Calculated properties

With DFT-LDA, we obtain for SbAsOS2 (Cmc2_1) (remark: doubtful: it includes the strain energy of another functional's geometry) an E_mix (ref. As2OS2 and Sb2OS2, both Cmc21) of 19.09 meV/atom.